First-principles data

AlTa6W5 in Immm by SG4 (remark: doubtful: it includes the strain energy of another functional's geometry) => E_f -0.10 eV/atom
S2Se6TaW3 in P-6m2 by mBEEF (remark: doubtful: it includes the strain energy of another functional's geometry) => E_f -0.58 eV/atom
Sb4Se3 in R-3m by HSE06+D3(BJ) (remark: doubtful: it includes the strain energy of another functional's geometry) => E_f -0.16 eV/atom
Ag4Au4Sn in Imm2 by PBEsol+D3(BJ) (remark: doubtful: it includes the strain energy of another functional's geometry) => E_f -0.04 eV/atom